Calculated properties

Calculations on Rb₃RhCl₆ [P3̄m1] with HSE06 yield a lattice parameter a of 7.207 Å, a c-axis lattice parameter of 8.020 Å, a D$_{calc}$ of 2.633 g/cc, an average nearest-neighbour interatomic distance of 2.632 Å and a mean Cl NN distance of 2.356 Å.